We ran PET-MAD-S 1.6 (machine-learned potential) on a neutral molybdenum vacancy (8-fold site) in Ta2Mo3 (I4/mmm) (Mo-rich environment, 25 atoms per supercell) and found that its energy of formation is 3.0 eV.